## Cu₂O(100) with 5.6 bridging OH per nm² (a model of copper's native oxide), carrying the product of O-H* + MoOCl₄ → O-MoOCl₃* + HCl, reaction MoOCl3* + H2 → MoHOCl2* + HCl, 1.43 nm² periodic slab, gas held at 10 Pa
transition-state theory on optB88-vdW//r²SCAN+rVV10 results
remark: not checked against measurements; the precursor's own reaction is doubtful
Arrhenius Ea of the reaction from the adsorbed state at 250 °C: 1.03 eV
lg(k/s⁻¹) for the reaction starting from the adsorbed state, 250 °C: -0.2
log10(k_rev/s⁻¹) at 250 °C: 11.9
Ea for desorption of the gaseous product (Arrhenius, 250 °C): 0.30 eV
common logarithm of k_des in s⁻¹ for the volatile product at 250 °C: 11.9
log10 γ (γ = reaction probability per collision) at 250 °C: -12.5

## (0001) surface of wurtzite CoO bearing 5.7 bridging OH groups per square nanometre, representing cobalt native oxide, reaction Ru(tmm)(CO)3 → Ru(tmm)(CO)2* + CO (Ru(tmm)(CO)3 = tricarbonyl(trimethylenemethane)ruthenium) at a full inhibitor layer of 3-hexyne (bound by hexyne + H* → C6H11*; 2.8 per nm²), less one molecule per cell,, 1.40 nm² periodic slab, gas held at 10 Pa
transition-state theory on HSE06-D3(BJ)//r²SCAN+rVV10 results
remark: not checked against measurements; an unconfirmed saddle; with estimated vibrations
Arrhenius Ea of the reaction from the adsorbed state at 250 °C: 2.25 eV
lg(k/s⁻¹) for the reaction starting from the adsorbed state, 250 °C: -8.6
log10(k_rev/s⁻¹) at 250 °C: 2.7
log10 γ (γ = reaction probability per collision) at 250 °C: -20.8

## bare (110) face of tungsten, reaction HfCl4 → HfCl3* + Cl* at a full inhibitor layer of phenol (bound by phenol → C6H5O* + ½ H2; 2.7 per nm²), less one molecule per cell,, 1.48 nm² periodic slab, gas held at 10 Pa
transition-state theory on optB88-vdW//r²SCAN+rVV10 results
remark: not checked against measurements; with estimated vibrations
Arrhenius Ea of the reaction from the adsorbed state at 250 °C: 0.80 eV
lg(k/s⁻¹) for the reaction starting from the adsorbed state, 250 °C: 5.4
log10(k_rev/s⁻¹) at 250 °C: 10.8
log10 of the forward turnover frequency in s⁻¹ at 250 °C, neglecting the reverse reaction: 4.1

## 2×1 reconstruction of the Si₀.₅Ge₀.₅ (100) surface terminated with one hydrogen per dimerized atom, reaction Ge-H* + Ru(EtCp)2 → Ge-Ru(EtCp)* + EtCpH (Ru(EtCp)2 = bis(ethylcyclopentadienyl)ruthenium), 1.22 nm² periodic slab, gas held at 10 Pa
transition-state theory on optB88-vdW//r²SCAN+rVV10 results
remark: r2SCAN+rVV10 missed its lab check on sticking probabilities; one random arrangement of the alloy
Arrhenius Ea of the reaction from the adsorbed state at 250 °C: 1.74 eV
lg(k/s⁻¹) for the reaction starting from the adsorbed state, 250 °C: -4.1
log10(k_rev/s⁻¹) at 250 °C: 7.6
log10 γ (γ = reaction probability per collision) at 250 °C: -14.4

## a-HfO₂ slab with 6.7 surface OH per nm², reaction O-H* + Si3H8 → O-SiH(SiH3)2* + H2, 1.19 nm² periodic slab, gas held at 10 Pa
transition-state theory on HSE06-D3(BJ)//r²SCAN+rVV10 results
remark: r2SCAN+rVV10 missed its lab check on sticking probabilities; one patch of a glass that a learned potential made
Arrhenius Ea of the reaction from the adsorbed state at 250 °C: 1.02 eV
lg(k/s⁻¹) for the reaction starting from the adsorbed state, 250 °C: 1.2
log10(k_rev/s⁻¹) at 250 °C: -4.4
log10 γ (γ = reaction probability per collision) at 250 °C: -6.9

## clean NiAl (110) facet, reaction HfCp(NMe2)3 → C11H22HfN3* + H* (by C-H scission; HfCp(NMe2)3 = (cyclopentadienyl)tris(dimethylamido)hafnium), 0.92 nm² periodic slab, gas held at 10 Pa
transition-state theory on optB88-vdW//r²SCAN+rVV10 results
remark: r2SCAN+rVV10 missed its lab check on sticking probabilities; crowded by its periodic images
Arrhenius Ea of the reaction from the adsorbed state at 250 °C: 1.21 eV
lg(k/s⁻¹) for the reaction starting from the adsorbed state, 250 °C: 3.7

## amorphous SiO2 with 4.1 OH per nm², reaction O-H* + HfCl4 → O-HfCl3* + HCl at a full inhibitor layer of benzoic acid (bound by PhCOOH + OH* → C7H5O2* + H2O; 3.4 per nm²), less one molecule per cell,, 1.45 nm² cell, gas at 10 Pa
transition-state theory on HSE06-D3(BJ)//r²SCAN+rVV10 results
remark: not checked against measurements; one patch of a glass that a learned potential made; the slab has a lower form; with estimated vibrations
Arrhenius Ea of the reaction from the adsorbed state at 250 °C: 1.15 eV
lg(k/s⁻¹) for the reaction starting from the adsorbed state, 250 °C: 2.1
log10(k_rev/s⁻¹) at 250 °C: 12.2
log10 γ (γ = reaction probability per collision) at 250 °C: -1.0

## hexagonal La₂O₃(0001) surface with a hydroxyl density of 10.0 OH/nm², reaction [C6H6N]* + MoCl5 → Cl* + [C6H6N]MoCl4 at a full inhibitor layer of aniline (bound by aniline + OH* → C6H6N* + H2O; 3.3 per nm²), 1.20 nm² periodic slab, gas held at 10 Pa
transition-state theory on HSE06-D3(BJ)//r²SCAN+rVV10 results
remark: not checked against measurements; from a constrained structure, not a true saddle; the adsorbed precursor is ionized, so this holds only at about one per cell; the constraint may raise the top; the slab has a lower form; the surface has many forms, and lower ones may exist; with estimated vibrations
Arrhenius Ea of the reaction from the adsorbed state at 400 °C: 0.49 eV
lg(k/s⁻¹) for the reaction starting from the adsorbed state, 400 °C: 7.5

## amorphous Al₂O₃ with 7.2 × 10¹⁴ F atoms/cm², reaction Ru(dmbd)(CO)3 → Ru(dmbd)(CO)2* + CO (Ru(dmbd)(CO)3 = tricarbonyl(2,3-dimethylbutadiene)ruthenium), 1.11 nm² periodic slab, gas held at 10 Pa
transition-state theory on ωB97M-V//r²SCAN+rVV10 results
remark: r2SCAN+rVV10 missed its lab check on sticking probabilities; one patch of a glass that a learned potential made; the slab has a lower form
Arrhenius Ea of the reaction from the adsorbed state at 250 °C: 1.34 eV
lg(k/s⁻¹) for the reaction starting from the adsorbed state, 250 °C: 0.8
log10(k_rev/s⁻¹) at 250 °C: 9.8
log10 γ (γ = reaction probability per collision) at 250 °C: -7.6

## clean TiN (100) facet, reaction [C4H9S]* + MoO2(acac)2 → acac* + [C4H9S]MoO2(acac) (MoO2(acac)2 = bis(acetylacetonato)dioxomolybdenum) at a full inhibitor layer of butanethiol (bound by BuSH → C4H9S* + ½ H2; 5.6 per nm²), less one molecule per cell,, 1.78 nm² periodic slab, gas held at 10 Pa
transition-state theory on optB88-vdW//r²SCAN+rVV10 results
remark: not checked against measurements; a higher saddle may lie on the way; a structure isn't fully relaxed; from a constrained structure, not a true saddle; its electronic state is in doubt; the reference layer relaxed to a lower form; with estimated vibrations
Arrhenius Ea of the reaction from the adsorbed state at 250 °C: 3.25 eV
lg(k/s⁻¹) for the reaction starting from the adsorbed state, 250 °C: -20.9

## bare Ru(0001), reaction Ru(EtCp)2 → C14H17Ru* + H* (by C-H scission; Ru(EtCp)2 = bis(ethylcyclopentadienyl)ruthenium) at a full inhibitor layer of (3-aminopropyl)triethoxysilane (bound by APTES → SiC9H22NO3* + ½ H2; 1.3 per nm²), 1.57 nm² cell, gas at 10 Pa
transition-state theory on optB88-vdW//r²SCAN+rVV10 results
remark: not checked against measurements; the inhibitors move aside, over an unknown barrier; with estimated vibrations
Arrhenius Ea of the reaction from the adsorbed state at 250 °C: 0.65 eV
lg(k/s⁻¹) for the reaction starting from the adsorbed state, 250 °C: 6.5
log10(k_rev/s⁻¹) at 250 °C: 4.8
log10 γ (γ = reaction probability per collision) at 250 °C: -1.5

## (110)-oriented silicon terminated with one hydrogen per topmost surface atom, reaction Si-H* + RuO4 → Si-(RuO4·H)*, 1.25 nm² periodic slab, gas held at 10 Pa
transition-state theory on rev-vdW-DF2//r²SCAN+rVV10 results
remark: this method missed its lab check on sticking probabilities; a lower path may exist; a lower, reacted state exists; an electron probably moves on adsorption
Arrhenius Ea of the reaction from the adsorbed state at 250 °C: 0.08 eV
lg(k/s⁻¹) for the reaction starting from the adsorbed state, 250 °C: 11.1